crystal, space group, method, result
Sr2CaLa, P4mm, DFT-r2SCAN, "number of 5d electrons per lanthanum atom in filled states 2.5; lanthanum 5d band centre (filled states only, Fermi level at zero) -0.73 eV; number of 4f electrons per lanthanum atom in filled states 0.1; lanthanum 4f band centre (filled states only, Fermi level at zero) -0.43 eV"
V2MnAg2SrO8, C2/c, r²SCAN+U, number of 2p electrons per oxygen atom in filled states 4.9; barycentre of the filled part of the O 2p band referenced to the valence band edge Ev -3.76 eV
Y8Ge5S, I-4, DFT-r2SCAN, "number of 4d electrons per yttrium atom in filled states 2.0; yttrium 4d band centre (filled states only, Fermi level at zero) -2.48 eV; number of 4s electrons per germanium atom in filled states 1.4; germanium 4s band centre (filled states only, Fermi level at zero) -8.47 eV; number of 4p electrons per germanium atom in filled states 3.2; germanium 4p band centre (filled states only, Fermi level at zero) -2.20 eV"
CuPd6Te, C2/m, DFT-r2SCAN, "number of 5p electrons per tellurium atom in filled states 3.8; tellurium 5p band centre (filled states only, Fermi level at zero) -5.45 eV"
PtZrGe, Pnma, DFT-r2SCAN, "number of 4p electrons per germanium atom in filled states 3.1; germanium 4p band centre (filled states only, Fermi level at zero) -3.99 eV"
spinel MnLu2Se4, -, r²SCAN+rVV10, number of 5d electrons per lutetium atom in filled states 1.9; number of 4f electrons per lutetium atom in filled states 14; barycentre of the filled part of the Lu 4f band referenced to the valence band edge Ev -4.33 eV; number of 3d electrons per manganese atom in filled states 5.3; barycentre of the filled part of the Mn 3d band referenced to the valence band edge Ev -2.78 eV; number of 4p electrons per selenium atom in filled states 4.8
Pt3Mg2O8, R-3m, DFT-r2SCAN, number of 5d electrons per platinum atom in filled states 7.6; barycentre of the filled part of the Pt 5d band referenced to the valence band edge Ev -3.63 eV; number of 2p electrons per oxygen atom in filled states 5.0; barycentre of the filled part of the O 2p band referenced to the valence band edge Ev -3.78 eV
TaSc5C4, C2/m, DFT-r2SCAN, "number of 3d electrons per scandium atom in filled states 1.7; scandium 3d band centre (filled states only, Fermi level at zero) -1.96 eV; number of 5d electrons per tantalum atom in filled states 3.6; number of 2p electrons per carbon atom in filled states 3.5; carbon 2p band centre (filled states only, Fermi level at zero) -2.45 eV"
VCr2Co5, I4/mmm, DFT-r2SCAN, "number of 3d electrons per vanadium atom in filled states 4.0; vanadium 3d band centre (filled states only, Fermi level at zero) -2.70 eV; number of 3d electrons per chromium atom in filled states 5.1; chromium 3d band centre (filled states only, Fermi level at zero) -2.22 eV; number of 3d electrons per cobalt atom in filled states 7.8; cobalt 3d band centre (filled states only, Fermi level at zero) -2.72 eV"
Sn4CuPd3La2, P-4m2, DFT-r2SCAN, "number of 3d electrons per copper atom in filled states 9.7; copper 3d band centre (filled states only, Fermi level at zero) -3.01 eV; number of 5s electrons per tin atom in filled states 1.4; tin 5s band centre (filled states only, Fermi level at zero) -7.65 eV; number of 5p electrons per tin atom in filled states 2.8; tin 5p band centre (filled states only, Fermi level at zero) -2.82 eV"
La2SrGeN4, Cmcm, DFT-r2SCAN, number of 5d electrons per lanthanum atom in filled states 1.5; barycentre of the filled part of the La 5d band referenced to the valence band edge Ev -2.19 eV; number of 4f electrons per lanthanum atom in filled states 0.2; barycentre of the filled part of the La 4f band referenced to the valence band edge Ev -1.29 eV; number of 4s electrons per germanium atom in filled states 1.0; barycentre of the filled part of the Ge 4s band referenced to the valence band edge Ev -9.61 eV
SnRh5Ge, P4/mmm, DFT-r2SCAN, "number of 4s electrons per germanium atom in filled states 1.3; germanium 4s band centre (filled states only, Fermi level at zero) -9.67 eV; number of 4p electrons per germanium atom in filled states 2.7; germanium 4p band centre (filled states only, Fermi level at zero) -4.16 eV"
CrY3C3, Cmcm, DFT-r2SCAN, "number of 4d electrons per yttrium atom in filled states 1.9; number of 3d electrons per chromium atom in filled states 5.0; chromium 3d band centre (filled states only, Fermi level at zero) -2.48 eV; number of 2p electrons per carbon atom in filled states 3.3; carbon 2p band centre (filled states only, Fermi level at zero) -2.50 eV"
Zn2LaCa2Si2, R-3m, r²SCAN+rVV10, "number of 5d electrons per lanthanum atom in filled states 2.4; lanthanum 5d band centre (filled states only, Fermi level at zero) -2.26 eV; number of 4f electrons per lanthanum atom in filled states 0.1; lanthanum 4f band centre (filled states only, Fermi level at zero) -1.83 eV; number of 3d electrons per zinc atom in filled states 9.9; zinc 3d band centre (filled states only, Fermi level at zero) -7.70 eV"
NbLiRb2Te4, Fddd, r²SCAN+rVV10, number of 4p electrons per rubidium atom in filled states 6.0; barycentre of the filled part of the Rb 4p band referenced to the valence band edge Ev -11.34 eV; number of 4d electrons per niobium atom in filled states 4.1; barycentre of the filled part of the Nb 4d band referenced to the valence band edge Ev -2.23 eV; number of 5s electrons per tellurium atom in filled states 1.8; barycentre of the filled part of the Te 5s band referenced to the valence band edge Ev -10.25 eV
L12 Rh3Th, -, DFT-r2SCAN, "number of 6d electrons per thorium atom in filled states 2.7; thorium 6d band centre (filled states only, Fermi level at zero) -3.03 eV; number of 5f electrons per thorium atom in filled states 0.8; thorium 5f band centre (filled states only, Fermi level at zero) -2.02 eV; number of 4d electrons per rhodium atom in filled states 8.2; rhodium 4d band centre (filled states only, Fermi level at zero) -2.33 eV"